We ran LAK on a 2D form of WMo2S4TeSe (in-plane ε_xx = ε_yy = -1.5%) and found that its theoretical band gap is 1.81 eV.
When RuNbSe4 (P-6m2) is calculated with DFT-PBE (remark: doubtful: it includes the strain energy of another functional's geometry), the energy of formation is -0.50 eV per atom.
When Al4PAs3 (P3m1) is calculated with DFT-PBE, the hole mass (harmonic mean over directions) is 0.304 m_e, the shear modulus (Hill average) is 40.21 GPa, the Young's modulus (Hill average) is 101.4 GPa, the elastic constant C11 is 130.1 GPa and the elastic constant C12 is 47.69 GPa.
We ran DFT-PBEsol on NbBGe2 (R3m) and found that its energy of formation is 0.10 eV per atom.
We ran rev-vdW-DF2 on Ba2ZrTiO6 (P4/mmm) (2 GPa) and found that its volume is 13.9 Å³ per atom.
We ran SevenNet-l3i5 (machine-learned potential) on Rb2HgCrF6 (Fm-3m) and found that its shear modulus (Hill average) is 9.36 GPa, its Young's modulus (Hill average) is 25.83 GPa, its elastic constant C11 is 73.54 GPa, its elastic constant C12 is 16.92 GPa and its elastic constant C44 is 3.46 GPa.
We ran DFT (LDA) on ScAlN2 (R-3m) (+2% (0001) biaxial strain) (remark: doubtful) and found that its energy relative to the unstrained cell is 13.21 meV/atom.
When B2 SiRu (using the AlRu cell parameters) is calculated with DFT-PBEsol, the mean distance to the nearest neighbour is 2.581 Å and the mean distance from the Si site to its 8 nearest neighbours is 2.581 Å.
When WMo2C3 (P-6m2) (uniaxial strain ε = +2% along [1-100]) is calculated with revTPSS, the density of states within about 0.2 eV of the Fermi level is 0.198 states/eV per atom, the energy relative to the unstrained cell is 7.429 meV/atom and the uniaxial stress, positive in tension is 11.56 GPa.
We ran DFT (LDA) on BaZn4Si3 (P4/mmm) and found that its density of states within about 0.2 eV of the Fermi level is 0.233 states/eV per atom.
We ran WC on wurtzite cadmium telluride (P6_3mc) and found that its shear modulus (Hill average) is 13.93 GPa, its Young's modulus (Hill average) is 37.61 GPa, its elastic constant C11 is 61.45 GPa, its elastic constant C12 is 34.64 GPa and its elastic constant C13 is 28.26 GPa. Experimentally, CdTe (F-43m) has a shear modulus of 14 GPa (polycrystal, 298 K) and a Young's modulus of 38 GPa (polycrystal, 298 K).
When YMnGe2O7 (Cmme) is calculated with PBE+U, the net moment is 0.00 μB per atom.
When Hg3SSeTe (P3m1) is calculated with PET-OMat-S (machine-learned potential), the elastic constant C44 is 12.43 GPa, the Poisson's ratio (Hill average) is 0.342, the longitudinal speed of sound in a polycrystal is 2.789 km/s, the transverse speed of sound in a polycrystal is 1.368 km/s and the elastic Debye temperature is 144.8 K.
When In2AuSb3 (Imm2) is calculated with PBE+D3 (remark: doubtful: it includes the strain energy of another functional's geometry), the energy of formation is 0.03 eV per atom.
We ran DFT-r2SCAN on LiFe6P4 (P-6m2) and found that its net moment is 0.95 μB per atom.
When W2AuAl5 (P4/mmm) (+1% (001) biaxial strain) is calculated with DFT-PBE, the strain normal to the (001) plane is -0.586 %.